{"compound": "C22H12S4", "space_group": "P-1", "method": "RS-DDH", "calculated E_gap [eV]": 2.99}
{"compound": "V3Pd2Pt", "space_group": "P4/mmm", "system": "+1.6% [110] uniaxial strain", "method": "TPSS", "N(E) within ~0.2 eV of E_F [states/eV per atom]": 0.881}
{"compound": "Cd5Be2S6Se", "space_group": "R3m", "method": "PET-OMat-S+D3(BJ) (machine-learned potential)", "Hill shear modulus [GPa]": 18.73, "Hill-averaged Young's modulus [GPa]": 51.05, "elastic stiffness c11 [GPa]": 81.23, "elastic stiffness c12 [GPa]": 45.73, "elastic stiffness c13 [GPa]": 46.83, "elastic stiffness c33 [GPa]": 129.1}
{"compound": "Ti5Al2C3 MAX phase", "system": "+2% equibiaxial strain in (11-20)", "method": "DFT-PBEsol", "N(E) within ~0.2 eV of E_F [states/eV per atom]": 0.343, "E_strained − E_unstrained [meV per atom]": 11.08, "half-trace of the in-plane stress tensor (compression negative) [GPa]": 6.689}
{"compound": "Sr2Zn3Al", "space_group": "P-6m2", "system": "-1% equibiaxial strain in (11-20)", "method": "DFT-PBEsol", "remark": "doubtful", "E_strained − E_unstrained [meV per atom]": 1.606}
{"compound": "Sc2AgCu2", "space_group": "I4/mmm", "method": "PET-MAD-S 1.6 (machine-learned potential)", "remark": "without LO-TO splitting", "maximum zone-center phonon frequency (no LO-TO splitting) [cm-1]": 235}
{"compound": "KNaTl2Cl8", "space_group": "I-4", "system": "-2% uniaxial strain along [100]", "method": "DFT-PBEsol", "volume [Å3/atom]": 28.0}
{"compound": "SrVF6", "space_group": "R-3m", "method": "ωB97X", "maximum atom-resolved spin moment [Bohr magnetons]": 0.941}
{"compound": "Ta7Ir", "space_group": "Im-3m", "method": "DFT-HSE06", "E_form [eV/atom]": -0.25}
{"compound": "K2BaIrO4", "space_group": "I-4m2", "method": "optPBE-vdW", "total magnetic moment per atom [Bohr magnetons per atom]": 0.00}
{"compound": "HgZn7S7Se", "space_group": "P3m1", "method": "PBEsol+D3(BJ)", "effective mass of electrons [m₀]": 0.12}
{"compound": "Rb2SiH6", "space_group": "Fm-3m", "system": "-3% equibiaxial strain in (111)", "method": "DFT-HSE06", "volume [Å3/atom]": 14.4}
{"compound": "Cs2Na2HfS4", "space_group": "C222", "method": "DFT-HSE06", "E_form [eV/atom]": -1.46}
{"compound": "NbV2Ge6", "space_group": "C222", "system": "-0.75% equibiaxial strain in (010)", "method": "DFT-PBEsol", "N(E) within ~0.2 eV of E_F [states/eV per atom]": 0.554, "E_strained − E_unstrained [meV per atom]": 2.060, "half-trace of the in-plane stress tensor (compression negative) [GPa]": -2.892}
{"compound": "Si3C4", "space_group": "C2/m", "system": "lattice parameters set to Ge3C4 values", "method": "DFT-HSE06", "calculated smallest direct gap [eV]": 2.433}
{"compound": "4H-ZnS", "measured": "ZnS (wurtzite, P63mc): hole mass = 0.6 m_e", "method": "DFT-PBEsol", "m_h* (harmonic average over directions) [m₀]": 0.391}